First-principles data

[DFT-r2SCAN] amorphous InGaZnO4, In atom (bonded to 5 O; to 6 O without the defect; 2.41 Å from the defect) at an O vacancy holding one H (charge +1; as H on metal; the missing O was bonded to 2 In and 2 Zn; nearest metals Zn at 1.9 Å, In at 2.0 Å, In at 2.4 Å, Zn at 2.5 Å and Zn at 3.8 Å) (remark: not checked against measurements; a learned potential made the glass; without the cell's charged background, about 0.2 eV higher per unit of positive charge; with the core hole its sign may differ): initial-state In 1s binding-energy shift (relative to its element's mean in the defect-free film) = -0.12 eV, initial-state In 1s binding-energy shift (relative to the same atom without the defect) = 0.46 eV